Calculated properties

Within rev-vdW-DF2, As2SeS2 [C2/c] is found to have a mass per unit volume of 3.98 g/cm³ and an energy relative to competing phases of 77 meV/atom. GdMgAg$_2$ [Fm$\bar{3}$m, no. 225] was studied in r2SCAN+rVV10, where its B$_0$ equals 72 GPa. Within HSE06, potassium periodate [I4$_1$/a, no. 88] is found to have a theoretical bandgap of 4.4 eV. Within r2SCAN, LiLuGe$_2$O$_6$ [P$\bar{3}$1c, no. 163] is found to have a volume per atom of 10 Å^3/atom. Within r2SCAN+rVV10, olivine-type NaGdGeO$_4$ is found to have a ΔE$_f$ of -2.7 eV per atom. LiFe$_2$CuAs$_2$ [P4/nmm, no. 129] was studied in r2SCAN (remark: the magnetic order is undecided), where its maximum local magnetic moment equals 2.72 μ_B, its saturation magnetization equals 0.70 T, its magnitude of the spin polarisation of the Fermi-level density of states equals 13 % and its energy of the lowest non-ferromagnetic order relative to the ferromagnetic state equals 4 meV per magnetic atom. SrPdSi [P2$_1$3, no. 198] was studied in PBE, where its volume per atom equals 24 Å^3/atom. La$_2$Mn$_2$O$_7$ [Cmc2$_1$, no. 36] was studied in r2SCAN (remark: the magnetic order is undecided), where its maximum local magnetic moment equals 2.36 μ_B, its saturation magnetization equals 0.00 T and its energy of the lowest non-ferromagnetic order relative to the ferromagnetic state equals -16 meV per magnetic atom. Ac3Ni3Bi4 [I-43d] was studied in r2SCAN (remark: the magnetic order is undecided), where its magnetization M equals 0.1 Bohr magnetons per atom. SrCaSi [Pnma, no. 62] was studied in DD-r2SCANH with spin-orbit coupling, where its theoretical bandgap equals 1.0 eV. Al3SbSe4 [Pnma] was studied in r2SCAN+rVV10, where its volume per atom equals 26 Å^3/atom. Within r2SCAN, technetium trichloride [R$\bar{3}$c, no. 167] is found to have a ΔE$_f$ of -0.9 eV per atom. Within r2SCAN, NiTa$_3$S$_6$ [P6$_3$22, no. 182] is found to have a ΔE$_f$ of -1.2 eV per atom. Within the RPA on formation and cohesion (on PBEsol's orbitals), YNiAl$_2$ [Cmcm, no. 63] is found to have a RPA-calculated E$_{form}$ of -0.66 eV per atom. Within PBE, lithium thiocyanate [Pnma, no. 62] is found to have a magnetization M of 0.0 Bohr magnetons per atom. KTlCl$_4$ [I4$_1$/a, no. 88] was studied in r2SCAN, where its theoretical bandgap equals 2.8 eV. MnNi$_4$In [F$\bar{4}$3m, no. 216] was studied in r2SCAN, where its volume per atom equals 13 Å^3/atom. WNBr$_3$ [P$\bar{1}$, no. 2] was studied in r2SCAN+rVV10, where its ΔE$_f$ equals -0.6 eV per atom. V$_3$WMn$_8$Al$_2$Si$_2$ [P4/mmm, no. 123] was studied in r2SCAN, where its ΔE$_f$ equals -0.3 eV per atom. Cs$_2$ZrTe$_3$ [Cmcm, no. 63] was studied in PBE, where its ΔE$_f$ equals -1.0 eV per atom. elpasolite Rb$_2$NaFeF$_6$ was studied in r2SCAN, where its maximum local magnetic moment equals 4.03 μ_B, its saturation magnetization equals 0.00 T and its energy of the lowest non-ferromagnetic order relative to the ferromagnetic state equals -1 meV per magnetic atom. Within r2SCAN0, RbSrCl3 [Pm-3m] is found to have a magnetization M of 0.0 Bohr magnetons per atom. Within r2SCAN, LiNb3Ir3Ga3 [Imm2] is found to have a volume per atom of 17 Å^3/atom. Within r2SCAN, MnOsF$_6$ [R$\bar{3}$, no. 148] is found to have a magnetization M of 0.4 Bohr magnetons per atom. Within r2SCAN+rVV10, TbAgAs$_2$ [P4/nmm, no. 129] (remark: 4f moments left out) is found to have a magnetization M of 0.0 Bohr magnetons per atom. KH2AsO4 [Fdd2] was studied in r2SCAN+rVV10, where its volume per atom equals 13 Å^3/atom. Within r2SCAN, MgAuGa$_2$ [P6$_3$mc, no. 186] is found to have a mass per unit volume of 8.11 g/cm³, an E$_{coh}$ of 2.88 eV per atom and a N(E$_F$) of 0.30 per eV per atom. Within r2SCAN+rVV10, GdBiSe$_3$ [R3c, no. 161] is found to have a ΔE$_f$ of -1.2 eV per atom. ordered Cs$_{0.4}$Li$_{0.6}$I [C2/m, no. 12] was studied in G0W0 with spin-orbit coupling, where its theoretical bandgap equals 6.1 eV. BaZnGa [P6$_3$/mmc, no. 194] was studied in r2SCAN, where its mass per unit volume equals 5.26 g/cm³, its energy relative to competing phases equals 46 meV/atom, its E$_{coh}$ equals 2.49 eV per atom and its N(E$_F$) equals 0.81 per eV per atom. Within r2SCAN, HfTaV$_3$W [P6$_3$mc, no. 186] is found to have a ΔE$_f$ of -0.1 eV per atom. Hf$_9$Ir$_3$AlSi [P6$_3$/mmc, no. 194] was studied in r2SCAN, where its volume per atom equals 19 Å^3/atom.